trigonal ordered Ga2.5Al1.5N3As (space group P3m1, No. 156)
functional: GGA-PBEsol
density of states within about 0.4 eV of the Fermi level: 0.141 states/eV per atom

tetragonal ordered GaP0.5As0.25Sb0.25 (space group P-42m, No. 111)
functional: PET-OMAD-S (machine-learned potential)
bulk modulus: 66 GPa

cubic Ca3PbO5 (calcium lead oxide) (space group P-43m, No. 215)
functional: DFT-LDA
lowest optical phonon at the zone centre (negative if imaginary): -50.60 cm⁻¹
birefringence (extraordinary less ordinary index): 0.000

tetragonal TaNi6Sn intermetallic (space group P4/mmm, No. 123), -1% (110) biaxial strain
functional: r2SCAN meta-GGA
volume: 12.1 Å³ per atom

trigonal ordered Cd0.75Hg0.25S0.5Te0.5 (space group P3m1, No. 156), -1% [0001] uniaxial strain
functional: Stillinger-Weber (force field)
energy relative to the unstrained cell: 0.677 meV/atom
uniaxial stress, positive in tension: -0.742 GPa

cubic ordered NiSn1.25Ge0.75 (space group P-43m, No. 215), +1.6% [001] uniaxial strain
functional: r2SCAN+SOC
volume: 18.4 Å³ per atom

orthorhombic Ti2ZnGe3 (titanium zinc germanide) (space group Amm2, No. 38), (100) plane strained biaxially by +2%, remaining dimensions unchanged
functional: GGA-PBEsol
lowest optical phonon at the zone centre (negative if imaginary): 82.16 cm⁻¹

trigonal ordered ZrSe1.5Te0.5 (space group P3m1, No. 156)
functional: rVV10
volume: 27.4 Å³ per atom